{"formula": "L13 Pt3Cu", "xc": "HISS+SOC", "DOS near EF (about ±0.2 eV) [states/eV per atom]": 0.537, "average Fermi velocity [10⁵ m/s]": 6.209}
{"formula": "rock-salt lanthanum monoxide", "sg": "Fm-3m", "case": "+1.5% equibiaxial strain in (001)", "xc": "LAK", "DOS near EF (about ±0.2 eV) [states/eV per atom]": 0.530, "average Fermi velocity [10⁵ m/s]": 6.830, "elastic strain energy [meV per atom]": 5.618, "mean in-plane normal stress in the tension-positive convention [GPa]": 3.479}
{"formula": "Sr2Ru2NiIrAs4", "sg": "C222", "case": "-1.2% equibiaxial strain in (010)", "xc": "HISS", "DOS near EF (about ±0.2 eV) [states/eV per atom]": 0.274, "elastic strain energy [meV per atom]": 3.743, "mean in-plane normal stress in the tension-positive convention [GPa]": -2.660}
{"formula": "NbNi2Cu", "sg": "P4/mmm", "xc": "PBEsol", "DOS near EF (about ±0.2 eV) [states/eV per atom]": 1.059, "average Fermi velocity [10⁵ m/s]": 2.684}
{"formula": "MgRhCuGa", "sg": "Pmmm", "xc": "optB86b-vdW", "DOS near EF (about ±0.2 eV) [states/eV per atom]": 0.468, "average Fermi velocity [10⁵ m/s]": 5.639}
{"formula": "Mo3Ru4Al", "sg": "Cmmm", "xc": "LAK", "DOS near EF (about ±0.2 eV) [states/eV per atom]": 0.565}
{"formula": "Ag7Sn", "sg": "Fm-3m", "xc": "LDA", "DOS near EF (about ±0.2 eV) [states/eV per atom]": 0.244}
{"formula": "Sc3Si", "sg": "P6_3/mmc", "xc": "PBEsol", "DOS near EF (about ±0.2 eV) [states/eV per atom]": 1.494}
{"formula": "ScHfAu2", "sg": "Fm-3m", "xc": "LAK", "DOS near EF (about ±0.2 eV) [states/eV per atom]": 0.811, "average Fermi velocity [10⁵ m/s]": 4.682}
{"formula": "In2Al2N3Sb", "sg": "Cm", "xc": "BEEF-vdW", "DOS near EF (about ±0.2 eV) [states/eV per atom]": 0.225}
{"formula": "Rh2CuAl3", "sg": "P3m1", "xc": "WC", "DOS near EF (about ±0.2 eV) [states/eV per atom]": 0.545}
{"formula": "TiAl2", "sg": "Cmcm", "case": "fixed MoAl2 cell", "xc": "LAK", "DOS near EF (about ±0.2 eV) [states/eV per atom]": 0.557}
{"formula": "Ga2Al3P2N3", "sg": "R3m", "xc": "mTASK", "DOS near EF (about ±0.2 eV) [states/eV per atom]": 0.032}
{"formula": "NbIrLi", "sg": "P-62m", "case": "on the lattice of NbIrZn", "xc": "MS2", "remark": "doubtful", "DOS near EF (about ±0.2 eV) [states/eV per atom]": 0.804}
{"formula": "CoZn", "sg": "Pm-3m", "xc": "LDA", "DOS near EF (about ±0.2 eV) [states/eV per atom]": 1.472, "average Fermi velocity [10⁵ m/s]": 2.157, "spin polarisation near the Fermi level [%]": -69.02, "Voigt–Reuss–Hill shear modulus [GPa]": 74.72, "Hill-averaged Young's modulus [GPa]": 199.2, "C11 [GPa]": 231.1}
{"formula": "MgSc2Ir", "sg": "Fm-3m", "xc": "r2SCAN+SOC", "DOS near EF (about ±0.2 eV) [states/eV per atom]": 0.745, "average Fermi velocity [10⁵ m/s]": 2.637}